Calculated properties

Formula	Symmetry	Case	Method	Remark	Result
pair of neutral Rh and Te atoms in vacuum	-	lowest electronic state found, relative to the separate atoms	scalar-relativistic LDA	not checked against measurements	interaction energy (0.35 Å apart) 8851.9 eV; interaction energy (0.4 Å apart) 6106.5 eV; interaction energy (0.45 Å apart) 4411.0 eV; interaction energy (0.5 Å apart) 3282.1 eV; interaction energy (0.6 Å apart) 1866.7 eV; interaction energy (0.7 Å apart) 1070.6 eV
zincblende indium phosphide	F-43m, No. 216	nearest-neighbor V<sub>In</sub>–V<sub>P</sub> pair, charge -1, spin 1/2, about C3v symmetry, nucleus: In with 4 P at 2.56 to 2.58 Å, 4.01 Å from the atom with the most spin, mean of 6 alike	PBEsol on HSE06 geometries	this charge is never the stable one; the isotropic part lacks core polarization	isotropic ¹¹⁵In hyperfine coupling a 39.1 MHz; axial ¹¹⁵In hyperfine coupling b (A∥ = a + 2b) 2.31 MHz